DFT results

Calculations on a loss peak (mostly the Ge-H stretch of GeH2 bonded to two Si; the lower in wavenumber of 2 such) in the infrared difference spectrum (after less before, reacting groups only, field normal to the surface, 20 cm-1 line width) of the step H* + H* → H2(g) (with one atom from each of two neighbouring top atoms that aren't dimerised (SiH-H and GeH-H); each site atom also has an outer H) on H-passivated Si(001)-2×1 (slab model with a cell area of 2.4 nm²) with r²SCAN+rVV10 (remark: the product may have lower forms) yield a harmonic frequency of 2090 cm⁻¹. Calculations on Zr_Si-C_Si in alpha-quartz silicon(IV) oxide (#154) (charge 0, C1 symmetry, local vibrational mode: the 2nd highest of 5, mainly a stretch of O-C, in a phonon gap) with HSE06 at r²SCAN's lattice (remark: its lab check passed, but had no case like this; the structure may be metastable in r2SCAN) yield a harmonic vibrational frequency of 1052 cm⁻¹. Calculations on the band of the skeletal bend at N bonded to two C and Si (mixed with the skeletal bend at Si bonded to C and three N; one mode per cell) at the reacting site after the step N-H* + SiMe2(NMe2)2 → N-SiMe(NMe2)2* + CH4 on NH2/NH-terminated β-Si3N4(0001) (6.0 NH2 nm⁻², 6.0 NH nm⁻²) (slab model with a cell area of 1.5 nm²) with rev-vdW-DF2 (remark: such values missed their lab check in r2SCAN+rVV10; the product may have lower forms) yield a harmonic frequency of 336 cm⁻¹. With PBEsol at r²SCAN's lattice, we obtain for N_i-N_i in m-hafnium dioxide (charge +4, Ci symmetry, local vibrational mode: the 2nd highest of 5, shared by the defect's N and N) (remark: its lab check passed, but had no case like this) a harmonic vibrational frequency of 974 cm⁻¹. With rev-vdW-DF2, we obtain for the band of the bend of OH bonded to three Al (the lower in wavenumber of 2 such; one mode per cell) on a-Al2O3 surface at a coverage of 7.2 OH/nm² (slab model with a cell area of 1.1 nm²) (remark: such values missed their lab check in r2SCAN+rVV10; one small patch, and a learned potential made the glass) a harmonic frequency of 1112 cm⁻¹.